Task: estimate the LAK on r2SCAN geometries result for an O atom (bonded to 3 In and 1 Zn; 3.89 Å from the defect) at an O vacancy (charge +2; the missing O was bonded to 3 In and 1 Zn; nearest metals In at 2.5 Å, In at 2.5 Å, In at 2.6 Å, Zn at 2.7 Å and In at 3.3 Å) in amorphous multicomponent oxide with In, Ga and Zn cations in a mole ratio of 10:1:1 (remark: such values missed their lab check; a learned potential made the glass).
Answer: quadrupole coupling C_Q of ¹⁷O 1.57 MHz

Task: estimate the rev-vdW-DF2 result for the reaction TiBr3* → TiBr2* + Br* on Si-terminated TiSi(210) (axes b < c < a) (remark: this method puts whole depositions too far uphill).
Answer: reaction energy (each species adsorbed separately) 0.45 eV

Q: What does ωB97M-V//ωB97X-D3(BJ) give for the gas-phase ion-pair formation e⁻ + SnMe(OH)3 → Sn(OH)3⁻ + CH3⁺ + e⁻ (remark: not checked against measurements)?
A: The thermochemical threshold energy at 0 K is 9.67 eV.

Q: What does PBEsol give for Co substituting for Sc at the Σ3 (112)[1-10] symmetric tilt grain boundary in L12 Al3Sc (one solute atom per 1.64 nm²) (remark: not checked against measurements)?
A: The segregation energy from a substitutional site in bulk Al3Sc (negative if bound) (most stable site) is -1.22 eV.

Task: estimate the a collision-limit estimate on ωB97M(2)//PBE0-D3(BJ) result for the gas-phase reaction Cu(acac) → Cu + acac (acac: acetylacetonato) (remark: not checked against measurements).
Answer: log10 of an upper bound on the high-pressure rate constant in s⁻¹ (200 °C) -21.0, log10 of an upper bound on the high-pressure rate constant in s⁻¹ (300 °C) -14.3 and log10 of an upper bound on the high-pressure rate constant in s⁻¹ (400 °C) -9.6

Task: estimate the harmonic transition-state theory on RPBE//rev-vdW-DF2 result for the decomposition of surface-bound RhCl(CO)2 to surface-bound Rh(CO)2 and Cl on Rh(111) with 6.0 coadsorbed NH per nm² (in-plane cell area 1.01 nm²) (remark: the barrier may be too high, as the path starts above the reactants' lowest state; the saddle has no imaginary mode on a rigid slab; may be too fast, as any rise to the separated fragments isn't counted).
Answer: log10 of the reaction probability per collision from the gas (300 °C, if the layer doesn't block it) 0.0

Q: What does r2SCAN ΔSCF on r2SCAN+rVV10 geometries give for a surface O atom (bonded to Hf, and to Hf of the adsorbate; 0.4 Å above the adsorbate-free surface's top heavy atom) beside the adsorbed product of the step HfCl3* → HfCl2* + Cl* (earlier: HfCl4 dissociates at its bond to Cl) on clean m-HfO2(-111) (coverage = 0.76/nm2) (remark: its lab check passed, but had no case like this; the product may have lower forms)?
A: The core-level O 1s binding energy (from the vacuum level of the adsorbate-free surface, calibrated to one measured line) is 534.96 eV, the core-level O 1s binding-energy shift (relative to the substrate's own line) is -0.52 eV, the initial-state part of the O 1s shift (relative to the substrate's own line) is -0.61 eV and the final-state (screening) part of the O 1s shift (relative to the substrate's own line) is 0.09 eV.

Q: What does PBE0-D3(BJ)/SMD//B3LYP-D4 give for the aqueous cleavage of the B-O bond of B(OH)2-OSi(OH)3 (a cluster model of borosilicate glass) by two HF (3 further explicit waters, etchant at 1 mol/L, its parts already together, associative path) (remark: this method missed its lab check)?
A: The Gibbs energy of the product complex relative to the separated reactants (25 °C) is -3.6 kJ/mol.

Task: estimate the scalar-relativistic LDA result for an isolated pair of neutral He and Cl atoms (lowest electronic state found, head-on collision, by centre-of-mass energy) (remark: not checked against measurements).
Answer: distance of closest approach (at 1 eV) 1.601 Å, distance of closest approach (at 3 eV) 1.342 Å, distance of closest approach (at 10 eV) 1.026 Å, distance of closest approach (at 30 eV) 0.753 Å, distance of closest approach (at 100 eV) 0.529 Å and distance of closest approach (at 300 eV) 0.3483 Å

Q: What does r²SCAN give for a Ga atom (bonded to 4 O; to 5 O without the defect; 2.85 Å from the defect) at an O vacancy (charge 0; the missing O was bonded to 2 In and 1 Ga; nearest metals In at 1.6 Å, In at 1.8 Å, Ga at 2.8 Å, In at 3.2 Å and In at 3.9 Å) in amorphous In-Ga-Zn oxide (In:Ga:Zn = 4:1:1) (remark: not checked against measurements; a learned potential made the glass; includes a lasting rearrangement of the glass; with the core hole its sign may differ)?
A: The initial-state Ga 1s binding-energy shift (relative to its element's mean in the defect-free film) is 0.18 eV and the initial-state Ga 1s binding-energy shift (relative to the same atom without the defect) is 0.34 eV.

Q: What does r²SCAN give for interstitial O2 in low-density a-InGaZnO4 (4.75 g/cm³) (void-adjacent site whose q = 0 configuration is triplet O2 bound end-on to Zn, O–Zn = 2.45 Å, distal O not metal-bound) (remark: a learned potential made the glass; not checked against measurements, and a related check on crystals missed; one site in one model; includes a lasting rearrangement of the glass; in a larger cell the conduction band may take its electrons)?
A: The transition level below conduction band (-1/-2) is -0.19 eV.

Task: estimate the r²SCAN result for a Zn atom (bonded to 4 O; 3.72 Å from the defect) at interstitial H (charge -1; as a hydroxyl; nearest metals Zn at 2.4 Å, Zn at 2.4 Å, Zn at 2.6 Å, Zn at 2.6 Å and Zn at 2.7 Å) in amorphous GaZnO_x (Ga/Zn = 1/5) (remark: not checked against measurements; a learned potential made the glass; metals trap two of the electrons, and in HSE06 such forms are almost never as stable as charge +1; includes a lasting rearrangement of the glass; without the cell's charged background, about 0.2 eV higher per unit of positive charge; with the core hole its sign may differ).
Answer: initial-state Zn 1s binding-energy shift (relative to its element's mean in the defect-free film) -0.27 eV and initial-state Zn 1s binding-energy shift (relative to the same atom without the defect) 0.02 eV

Task: estimate the PBE0-D3(BJ)//ωB97X-D3(BJ) result for the product complex of the gas-phase reaction Si(CH3)3(NHSi(CH3)3) + Si(OH)2(OSiH3)2 → Si(CH3)3(OSi(OH)(OSiH3)2) + Si(CH3)3(NH2) (singlet; second reactant: a molecular model of a geminal silanol; surface modeled: silica) (remark: not checked against measurements).
Answer: enthalpy at 298 K relative to the separated reactants -104.4 kJ/mol

Q: What does HSE06+rVV10 on r2SCAN+rVV10 geometries give for one Hf atom on suspended graphene with a H-saturated double vacancy, each of its 4 edge atoms bearing one H (remark: not checked against measurements; leaving the opening costs more)?
A: The barrier to pass through the sheet from where it lands is 1.37 eV.

Task: estimate the rev-vdW-DF2 result for Mo(321) with adsorbed AlI2 (remark: a bond is so stretched that an adsorbate may be little more than its pieces; some starts fell apart, so it may be short-lived).
Answer: net Bader charge on the adsorbate -0.17 e, work function change on adsorption (one adsorbate per 1.67 nm²) 0.23 eV and highest harmonic wavenumber of the adsorbate 399 cm-1

Task: estimate the r2SCAN+rVV10 result for the reaction [C4H12NSi]* + Mo(NtBu)2(NMe2)2 → NMe2* + [C4H12NSi]Mo(NtBu)2(NMe2)* (Mo(NtBu)2(NMe2)2 = bis(tert-butylimido)bis(dimethylamido)molybdenum) at a full inhibitor layer of bis(dimethylamino)dimethylsilane (bound by SiMe2(NMe2)2 → SiC4H12N* + C2H6N*; 1.1 per nm²) on clean TiN (100) facet (A = 1.78 nm² per cell) (remark: not checked against measurements; its electronic state is in doubt).
Answer: transition-state energy (relative to the separated reactants) 1.93 eV and activation barrier (from the adsorbed state) 2.83 eV

Task: estimate the PBEsol result for the band of the Si-O stretch of OH bonded to Si (mixed with the bend of OH bonded to Si; motion of the slab's own bonds; one mode per cell) at the reacting site before the step O-H* + O-Hf(NEtMe)3* → (O)2Hf(NEtMe)2* + HNEtMe (earlier: Hf(NEtMe)4 binds at O-H and loses NEtMe as HNEtMe) on a-SiO2 with 4.1 surface OH sites per nm² (in-plane cell area of 1.5 nm²) (remark: one small patch, and a learned potential made the glass).
Answer: mean length of the stretching bonds 1.604 Å

Q: What does HSE06 on r2SCAN geometries give for nickel replacing silicon at the carbon-core 30° Shockley partial basal dislocation in SiC (silicon carbide) (P63mc) (4H polytype, Burgers vector 1/3⟨1-100⟩, line along ⟨11-20⟩, glide plane (0001), core structure: glide set, with its core atoms paired along the line, one defect per 12.3 Å of line) (remark: the same calculation in r2SCAN missed its lab check in Si)?
A: The binding energy to the dislocation (positive if they attract, Fermi level 0.46 eV above the valence band) is 1.61 eV and the binding energy to the dislocation (positive if they attract, Fermi level 2.39 eV above the valence band) is 1.14 eV.

Task: estimate the B2GP-PLYP-D3(BJ)//ωB97X-D3(BJ) result for the gas-phase dissociative electron attachment e⁻ + InH3(NHMe2) → InH3⁻ + HNMe2 (remark: not checked against measurements).
Answer: thermochemical threshold energy at 0 K 0.47 eV

Q: What does transition-state theory on r2SCAN+rVV10 give for MoO2Cl2 adsorbed on a full inhibitor layer of acetic acid (bound by AcOH + OH* → C2H3O2* + H2O; 5.4 per nm²), less one molecule per cell, on amorphous Al2O3 with 7.2 OH per nm² (1.11 nm² cell, gas at 10 Pa) (remark: not checked against measurements; one patch of a glass that a learned potential made; the reference layer relaxed to a lower form; the slab has a lower form; with estimated vibrations)?
A: The log10 of the equilibrium fractional coverage by the intact molecule, ignoring reactions (400 °C) is -4.9.

Q: What does transition-state theory on r2SCAN+rVV10 give for the reaction SiCl4(g) → SiCl3* + Cl* (dissociative adsorption) at the two atoms of the upper terrace's last dimer (bare Si and bare Si) on otherwise hydrogen-covered silicon (001)-(2×1) surface with SB steps in the rebonded configuration (A = 4.73 nm² per surface cell) (remark: this method missed its lab check on barriers; a barrierless path may exist)?
A: The log10 of the rate of crossing the barrier in s⁻¹ (from the gas at 1 Torr, per free site, 400 °C) is 0.6, the log10 of the rate of crossing the barrier in s⁻¹ (from the gas at 1 Torr, per free site, 600 °C) is 0.9, the log10 of the rate of crossing the barrier in s⁻¹ (from the gas at 1 Torr, per free site, 800 °C) is 1.2, the log10 of the rate of crossing the barrier in s⁻¹ (from the gas at 1 Torr, per free site, 1000 °C) is 1.4, the log10 of the rate constant of crossing the barrier in s⁻¹ (from the adsorbed state, 400 °C) is 8.9 and the log10 of the rate constant of crossing the barrier in s⁻¹ (from the adsorbed state, 600 °C) is 9.7.

Task: estimate the r2SCAN-D4//ωB97X-D3(BJ) result for the gas-phase dissociative electron attachment e⁻ + RuOBr → RuBr + O⁻ (remark: not checked against measurements; a ground state's spin is unsure).
Answer: thermochemical threshold energy at 0 K 3.66 eV

Task: estimate the r2SCAN+rVV10 result for (001)-oriented polar orthorhombic Hf0.5Zr0.5O2 (space group Pca2_1) between short-circuited titanium-terminated TiN(111) electrodes (8 cation planes thick, ordered alloy, rock-salt TiN strained to fit the film, abrupt single-domain model, polarization counted from cubic fluorite, with 1 O removed for each outermost cation at its top interface, at the top electrode) (remark: this method missed its lab check; a band edge is near the Fermi level in r2SCAN+rVV10, so carriers may spill into the film; includes any change in the interface's bonding).
Answer: change in the electron barrier on polarization switching (pointing away from the electrode minus toward it) 0.94 eV, change in the electron barrier on polarization switching (pointing away from the electrode minus toward it, scaled to a thick film) 1.13 eV and effective screening length 0.091 Å

Q: What does rev-vdW-DF2 give for scission of surface-bound CCCC into surface-bound CCC and a carbon adatom on the Si termination of NbSi2(10-12) (remark: this method missed its lab check; the surface itself rearranges)?
A: The activation barrier from the adsorbed reactant is 1.54 eV.

Task: estimate the DD-PBE0 on HSE06 geometries result for the copper–nitrogen complex (CuZn–NO) in B4 zinc oxide (charge +2, spin 1, about Cs symmetry, nucleus: Zn with 3 O at 1.95 Å and 1 N at 2.13 Å, 2.13 Å from the atom with the most spin).
Answer: quadrupole coupling eQVzz/h of ⁶⁷Zn 32.9 MHz and net spin on the atom (in its Voronoi cell) 0.022 electrons

Task: estimate the r²SCAN result for V_O near the SiO2/Si0.75Ge0.25(001) interface, Si0.75Ge0.25 strained to Si (SiO2 (amorphous), 2.7 Å in from interface 1, site with silicon coordination 2, μ_e at the Si0.75Ge0.25 valence band top, energy referred to O2 molecules) (remark: one site in one model; not checked against measurements).
Answer: formation energy (charge +1) 8.62 eV and formation energy (charge 0) 5.61 eV

Task: estimate the ωB97M-V//PBE0-D3(BJ) result for the gas-phase reaction GeH3(NEt2) → GeH3(NHEt) + C2H4 (remark: not checked against measurements).
Answer: reaction enthalpy at 298 K 72.9 kJ/mol, Gibbs energy of reaction at 298 K and 1 bar 23 kJ/mol, Gibbs energy of reaction at 500 K and 1 bar -11 kJ/mol and Gibbs energy of reaction at 700 K and 1 bar -45 kJ/mol

Task: estimate the r2SCAN on HSE06 geometries result for a manganese dopant on a gallium site (MnGa) in hexagonal gallium nitride (charge 0, spin 2, about C3v symmetry, nucleus: Ga with 4 N at 1.95 to 1.96 Å, 3.17 Å from the atom with the most spin, mean of 3 alike).
Answer: quadrupole coupling eQVzz/h of ⁶⁹Ga 3.78 MHz and net spin on the atom (in its Voronoi cell) 0.003 electrons

Q: What does optB88-vdW//rev-vdW-DF2 give for CNH adsorbed on Si-terminated TaSi2(10-12) (remark: the same calculation in rev-vdW-DF2 missed its lab check)?
A: The formation energy (against CH4(g), NH3(g) and H2(g)) is 1.21 eV.

Task: estimate the r²SCAN result for a sodium dopant on an indium site (NaIn) in w-indium nitride (remark: this charge state isn't settled).
Answer: Bader charge of the Na atom (defect charge 0) 0.83 e and Bader charge of the Na atom (defect charge -1) 0.83 e

Task: estimate the r2SCAN+rVV10 result for a 5-atom Ni cluster on Ru(0001), with a quarter layer of O in hcp hollows (2×2) (remark: the slab's magnetism may be an artefact; this method missed its lab check; reactions weren't searched for, so a lower one may exist).
Answer: energy of a form that breaks surface bonds, relative to the lowest intact form -0.44 eV

Q: What does transition-state theory on optB88-vdW//r2SCAN+rVV10 give for the reaction O-H* + HfCl4 → O-HfCl3* + HCl at a full inhibitor layer of acetylacetone (enol) (bound by Hacac + OH* → C5H7O2* + H2O; 3.1 per nm²) on a-Ta2O5 slab with 4.7 surface OH per nm² (cell footprint 1.27 nm², gas pressure set to 10 Pa) (remark: not checked against measurements; one patch of a glass that a learned potential made; the slab has a lower form; with estimated vibrations)?
A: The Arrhenius activation energy of the reaction from the adsorbed state (250 °C) is 0.67 eV, the log10 of the rate constant of the reaction from the adsorbed state in s⁻¹ (250 °C) is 6.7, the log10 of the reverse rate constant in s⁻¹ (250 °C) is 5.7, the Arrhenius activation energy of desorption of the gaseous product (250 °C) is 0.40 eV, the log10 of the rate constant of desorption of the gaseous product in s⁻¹ (250 °C) is 11.6 and the log10 of the reaction probability per collision (250 °C) is 0.0.